[LAK on r²SCAN geometries] non-crystalline In-Ga oxide of metal composition In:Ga = 2:1, 48 In atoms, sample 1, generated by quenching, no defect introduced (remark: such values missed their lab check, which had only other elements; a learned potential made the glass): absolute indium-115 quadrupolar coupling C_Q averaged over all indium atoms = 195 MHz, site-averaged magnitude of the ¹¹⁵In NMR quadrupolar coupling C_Q (18 sites with 5 O in the first coordination shell) = 208 MHz, site-averaged magnitude of the ¹¹⁵In NMR quadrupolar coupling C_Q (27 sites with 6 O in the first coordination shell) = 185 MHz
[ωB97X-D3(BJ)] gaseous SbCl4, name: antimony tetrachloride: net Hirshfeld charge on the Sb atom = 0.54 e, minimum Hirshfeld atomic charge q(Cl) = -0.16 e, most positive chlorine Hirshfeld atomic charge = -0.11 e, unpaired spin population on antimony from Hirshfeld analysis = 0.31, lowest Hirshfeld spin population among the chlorine atoms = 0.05, maximum Hirshfeld spin population on a single Cl atom = 0.29
[DFT (r2SCAN)] zinc indium gallium oxide ZnInGaO4 (R3m), La_In center (remark: this charge state isn't settled): shortest La–O bond length, q = +1 = 2.36 Å, distance of the La atom from the lattice site, charge +1 = 0.01 Å
[rev-vdW-DF2] surface reaction Al(CH3)Cl2_ads → Al(CH3)Cl_ads + Cl_ads on single-crystal Ru(0001) (remark: this method missed its lab check; a bond is so stretched that an adsorbate may be little more than its pieces; the path may not begin at the reactant's pose; no saddle, as the path falls straight to the products): ΔE_max of the proposed path vs. adsorbed reactant = 0.15 eV
[hybrid DFT (HSE06)] Sn_In-H complex near the a-HfO2/a-In3GaZn2O8 interface, in the amorphous In3GaZn2O8, 6.6 Å away from interface 1 (remark: one site in one model; shallow levels aren't counted): q for E_VBM ≤ E_F ≤ E_CBM in a-In3GaZn2O8 = 2 e
[transition-state theory on rev-vdW-DF2//r²SCAN+rVV10 (no better than guessing on published processes)] bare TiN(100) versus amorphous Si3N4 with 4.3 NH2 and 4.3 NH per nm², initial uptake of tricarbonyl(trimethylenemethane)ruthenium after the inhibitor pyridine (100 Pa; a layer with a one-molecule gap in each cell wherever it stays), precursor at 10 Pa (remark: this method missed its lab check on sticking probabilities; first steps on ideal surfaces, not a film's selectivity; one patch of a glass that a learned potential made; the limits are for a further step that takes 1 s or no time; the slab has a lower form; this approach missed its lab check on selectivity; uptake on TiN(100) may be too low): lower bound of log10 of the TiN(100)-to-Si3N4 uptake-rate ratio at 150 °C = -15.2, lower bound of log10 of the TiN(100)-to-Si3N4 uptake-rate ratio at 250 °C = -13.4, lower bound of log10 of the TiN(100)-to-Si3N4 uptake-rate ratio at 350 °C = -13.2, upper limit of the common logarithm of the ratio of the uptake rate on the (100) surface of TiN to that on Si3N4 at 150 °C = -10.0, upper limit of the common logarithm of the ratio of the uptake rate on the (100) surface of TiN to that on Si3N4 at 250 °C = -7.8, upper limit of the common logarithm of the ratio of the uptake rate on the (100) surface of TiN to that on Si3N4 at 350 °C = -6.3
[DFT (r2SCAN)] A-type La2O3, O_i–H_i complex, +1 charge state, on the 6-fold coordinated O site (O–La = 2.73 Å): Bader partial charge q on one oxygen atom lying 1.4 Å from the defect center = -0.76 e, Bader partial charge q on one oxygen atom lying 1.8 Å from the defect center = -1.35 e, Bader partial charge q on one lanthanum atom lying 2.0 Å from the defect center = 2.07 e, Bader partial charge q on one oxygen atom lying 2.1 Å from the defect center = -1.38 e, Bader partial charge q on one lanthanum atom lying 2.3 Å from the defect center = 2.10 e, Bader partial charge q on one oxygen atom lying 2.8 Å from the defect center = -0.77 e
[CCSD(T)-corrected RPA+rSE//r²SCAN+rVV10] adsorbed RuO4 on amorphous SiO2 at an OH coverage of 4.1 groups per nm², molecular adsorbate, areal density 0.69 nm⁻² (remark: not checked against measurements; one small patch, and a learned potential made the glass; the surface is metastable, as it has a lower form): electronic adsorption energy ΔE_ads, exothermic negative = -0.59 eV
[DFT (PBEsol)] intermetallic Cu3Al (Pmmn), vacancy-mediated Cu self-diffusion jump, jump between Cu Wyckoff positions from 2b to 4e, length 2.57 Å, fractional displacement (-0.5, -0.25, 0.17), lattice parameter a smaller than b (remark: not checked against measurements): migration barrier = 0.86 eV, migration energy of the reverse jump, E_m,rev = 0.90 eV
[DFT (r2SCAN)] amorphous phase of In-Ga-Zn-O with 1:3:6 cation stoichiometry, O atom (bonded to 2 Ga and 1 Zn; 3.56 Å from the defect) at interstitial H (charge -1; as H on metal; nearest metals Ga at 1.6 Å, Zn at 1.9 Å, Zn at 2.6 Å, Ga at 2.7 Å and Ga at 3.1 Å) (remark: such values missed their lab check; a learned potential made the glass; usually not the lowest form at this charge): nuclear quadrupole coupling constant C_Q of ¹⁷O = 5.48 MHz, electric field gradient asymmetry parameter = 0.85
[HSE06 ΔSCF on r²SCAN geometries] non-crystalline In-Zn oxide of metal composition In:Zn = 1:2, In atom (with a share of the trapped electrons; neighbours O at 2.08, 2.13, 2.20 and 2.26 Å; nearest metal In at 2.82 Å; 4.81 Å from the defect) at an O vacancy holding one H (charge -1; as H on metal; the missing O was bonded to 1 In and 2 Zn; nearest metals Zn at 1.8 Å, Zn at 2.0 Å, In at 2.2 Å, In at 3.2 Å and Zn at 3.3 Å) (remark: not checked against measurements; a learned potential made the glass; it may ionize in a larger cell; metals trap two of the electrons, and in HSE06 such forms are almost never as stable as charge +1; without the cell's charged background, about 0.2 eV higher per unit of positive charge): In 3d binding energy relative to the average for indium in the defect-free film = -0.36 eV
[PBE0-D3(BJ)//ωB97X-D3(BJ)] gas-phase dissociative electron attachment e⁻ + Co(EtCp)H → Co(EtCp)⁻ + H (remark: not checked against measurements): thermochemical threshold at 0 K = 2.20 eV